rVV10 gives monoclinic VSnS4 (P2/m, monoclinic) a magnetic moment of 0.12 μB per atom.